Calculated properties

Task: estimate the r²SCAN result for the (11-20) face of Fe2Al5 (P63/mmc).
Answer: surface energy 1.64 J/m²

Q: What does r²SCAN give for the (111) face of NaSr15Ir8Ta8O48 (P1)?
A: The surface energy is 1.42 J/m².

Q: What does PBEsol give for the (100) face of Zr7ReN8 (Fm-3m)?
A: The surface energy is 1.56 J/m².

Task: estimate the r2SCAN+rVV10 result for the (100) face of Cs6TlPb5Br18 (P-1).
Answer: surface energy 0.24 J/m²

Q: What does r2SCAN+U+rVV10 give for the (301) face of CaCu4O5 (Pmmn) (remark: may be polar)?
A: The surface energy is 1.14 J/m².

Q: What does r²SCAN give for the (010) face of ZnAl2SiN4 (Pmn21)?
A: The surface energy is 2.21 J/m².

Q: What does r²SCAN give for the (210) surface of SnGe7 (P-43m)?
A: The surface energy is 1.01 J/m².

Task: estimate the r²SCAN result for the (114) face of Fe5ZnB2 (I4/mcm).
Answer: surface energy 2.24 J/m²

Task: estimate the PBEsol result for the (100) surface of AcNi2As2 (Pnma) (no spin).
Answer: surface energy 1.17 J/m²

Q: What does r²SCAN give for the (10-1) face of TiTa2O7 (P-1)?
A: The surface energy is 0.91 J/m².

Task: estimate the r²SCAN result for the (010) face of Zn2AlSiPSe4 (C222) (remark: may be polar).
Answer: surface energy 0.86 J/m²

Task: estimate the r²SCAN result for the (221) face of PtBe (P213).
Answer: surface energy 1.93 J/m²

Q: What does r2SCAN+rVV10 give for the (100) face of Hg7SnAs4I6 (P213)?
A: The surface energy is 0.36 J/m².

Q: What does r²SCAN give for the (10-12) face of Pt3SbP5 (P3) (remark: may be polar)?
A: The surface energy is 1.53 J/m².

Q: What does r²SCAN give for the (001) face of TiV4MnRu2 (P4/mmm)?
A: The surface energy is 2.98 J/m².

Task: estimate the r²SCAN result for the (302) face of CaSc2S4 (Pnma).
Answer: surface energy 0.75 J/m²